Computed values

Q: What does scalar-relativistic Hartree-Fock give for an isolated pair of neutral He and V atoms (lowest electronic state found, relative to the separate atoms) (remark: not checked against measurements)?
A: The E_int at R = 0.05 Å is 9302.8 eV, the E_int at R = 0.07 Å is 5910.6 eV, the E_int at R = 0.1 Å is 3511.4 eV, the E_int at R = 0.125 Å is 2483.5 eV, the E_int at R = 0.15 Å is 1850.5 eV and the E_int at R = 0.2 Å is 1128.7 eV.

Task: estimate the scalar-relativistic ωB97M-V result for an isolated pair of neutral Ru and Bi atoms (lowest electronic state found, relative to the separate atoms) (remark: not checked against measurements; lacks spin-orbit coupling, which matters here).
Answer: E_int at R = 1.2 Å 133.6 eV, E_int at R = 1.3 Å 88.23 eV, E_int at R = 1.4 Å 57.78 eV, E_int at R = 1.5 Å 37.11 eV, E_int at R = 1.6 Å 23.38 eV and E_int at R = 1.8 Å 8.258 eV

Task: estimate the scalar-relativistic Hartree-Fock result for an isolated neutral Ge–Mo atom pair (state: lowest found, energy reference: free atoms) (remark: not checked against measurements).
Answer: E_int at R = 2.2 Å 0.628 eV

Q: What does scalar-relativistic PBE0 give for an isolated pair of neutral Mo and In atoms (lowest electronic state found, relative to the separate atoms) (remark: not checked against measurements)?
A: The E_int at R = 0.35 Å is 8197.9 eV, the E_int at R = 0.4 Å is 5620.1 eV, the E_int at R = 0.45 Å is 4008.0 eV, the E_int at R = 0.5 Å is 2963.5 eV, the E_int at R = 0.6 Å is 1704.3 eV and the E_int at R = 0.7 Å is 996.8 eV.